Calculated properties

reaction Co(tmeda)Cl2(g) + 4/21 O3(g) → Co(s) + 6/7 tmeda(g) + 2/7 HCN(g) + 4/7 CO(g) + 2 HCl(g), tmeda: tetramethylethylenediamine; optB88-vdW//rev-vdW-DF2 (remark: this method missed its lab check, putting depositions too far uphill); electronic reaction energy: 0.84 eV; reaction free energy with each gas at 1 bar (200 °C): -1.23 eV; reaction free energy with each gas at 1 bar (300 °C): -1.59 eV; reaction free energy with each gas at 1 bar (400 °C): -1.95 eV